| compound | symmetry | theory | formation enthalpy [eV atom⁻¹] |
|---|---|---|---|
| sodium indium sulfide Na5InS4 | P2_12_12 | r2SCAN meta-GGA | -1.2 |